DFT results

| Formula | Symmetry | Functional | net magnetization [μ_B/atom] |
|---|---|---|---|
| MnZn2Al6 | P-62c | PBEsol | 0.03 |